{"compound": "CsLiCdTe2", "space_group": "I-4m2", "method": "PBEsol", "elastic stiffness c13 [GPa]": 12.27, "elastic stiffness c33 [GPa]": 29.53, "elastic stiffness c44 [GPa]": 11.49, "ν_VRH": 0.247, "polycrystalline P-wave velocity [km/s]": 2.671, "aggregate shear-wave velocity V_S [km/s]": 1.549}
{"compound": "MgHg4STe2Se2", "space_group": "Pm", "method": "PET-MAD-S 1.6 (machine-learned potential)", "cell volume per atom [A^3/atom]": 30.7}
{"compound": "Hf2MnB2", "space_group": "P4/mbm", "method": "PBEsol", "formation energy [eV atom⁻¹]": -0.70}
{"compound": "NbTe4", "space_group": "P4/mcc", "system": "(100) surface plane, thickness t = 19.5 Å", "method": "HISS+SOC", "work function [eV]": 5.04}
{"compound": "NaCuAgPS4", "space_group": "I-4", "method": "BEEF-vdW", "aggregate shear-wave velocity V_S [km/s]": 1.970, "Debye temperature Θ_D from the average sound velocity [K]": 238.2}
{"compound": "TaVAl6", "space_group": "P4/mmm", "system": "Zr_Ta defect, 1/4 substitution", "method": "r2SCAN", "substitution energy [eV]": -0.35}
{"compound": "Hf2NbGe", "space_group": "P4/mmm", "method": "MACE-MPA-0 (machine-learned potential)", "elastic stiffness c44 [GPa]": 69.39, "ν_VRH": 0.331, "polycrystalline P-wave velocity [km/s]": 4.418, "aggregate shear-wave velocity V_S [km/s]": 2.222, "Debye temperature Θ_D from the average sound velocity [K]": 278.1}
{"compound": "NaIn2GaI4", "space_group": "P2/m", "method": "HSE06", "calculated largest eigenvalue gap in the neighborhood of the Fermi level [eV]": 1.583, "calculated highest occupied to lowest unoccupied eigenvalue gap [eV]": 1.583}
{"compound": "CoFe", "system": "slab cut parallel to the (110) plane, thickness: approx. 8 Å", "method": "r2SCAN", "total magnetic moment per atom [Bohr magnetons per atom]": 2.33}
{"compound": "MnFe3Ni2", "space_group": "P4mm", "system": "(110) surface, 8.0 Å film", "method": "PBEsol", "density of states within about 0.2 eV of the Fermi energy [states/eV per atom]": 1.091, "spin polarization around the Fermi energy [%]": -60.99, "maximum site-projected spin moment [Bohr magnetons]": 3.603}
{"compound": "CaCo2Sb2", "space_group": "I4/mmm", "system": "(101) surface plane, thickness t = 11.8 Å", "method": "r2SCAN", "total magnetic moment per atom [Bohr magnetons per atom]": 0.63}
{"compound": "Ni6In2C", "space_group": "Fm-3m", "method": "HSE06", "density of states within about 0.2 eV of the Fermi energy [states/eV per atom]": 0.457}